Simulation summary

[r2SCAN] 57R-silicon carbide, (01-12) surface, terminated by SiC (out of Si4C4), with a half-occupied layer of Si4C4, Si3C3 (out of Si4C4), Si2C2 (out of Si3C3) and Si4C4 beneath and, on the other side, terminated by SiC (out of Si3C3), with SiC (out of Si4C4), a half-occupied layer of Si4C4, Si4C4, Si3C3 (out of Si4C4) and Si3C3 beneath: surface energy γ̄ (mean of top and bottom surfaces) = 3.74 J/m2, half the trace of the mean surface stress tensor (tensile positive) = -0.8 N/m; vs experiment: SiC (hexagonal, P63mc): mean surface energy 3 J/m²
[DD-RSH-CAM] ScSbTe3 (Pnma), interstitial H atom (H_i): (+1/-1) thermodynamic transition level above the valence band edge = 0.64 eV, (+1/-1) thermodynamic transition level below the conduction band edge = 0.53 eV
[r2SCAN+rVV10] Cd3BeTe4 (P-43m), small electron polaron (remark: no self-trapped carrier was found): E_trap = 0.00 eV
[r2SCAN] Magnéli phase V5O9: magnetisation μ0M = 0.58 T, spin polarization of the density of states at the Fermi level = 100 %